InGaZnO4 (amorphous, low density, 5.53 g/cm³), Zn atom (bonded to 4 O; 3.43 Å from the defect) at an O vacancy (charge +2; the missing O was bonded to 1 In, 1 Ga and 1 Zn; nearest metals Ga at 1.8 Å, Zn at 1.8 Å, In at 2.2 Å, Zn at 2.8 Å and Zn at 3.3 Å) by r2SCAN (remark: not checked against measurements; a learned potential made the glass; without the cell's charged background, about 0.2 eV higher per unit of positive charge; with the core hole its sign may differ) => ΔE_B(Zn 1s, initial state) with respect to the pristine-film Zn average 0.21 eV, Zn 1s binding energy shift in the initial-state approximation, relative to the same atom without the defect -0.21 eV